First-principles data

cubic ordered Hg0.25Cd0.75S (space group P-43m), Sn_S defect / r2SCAN+rVV10, against HSE06's band edges / defect emission peak energy 0.00 eV / classical energy barrier to non-radiative capture at the defect 0.00 eV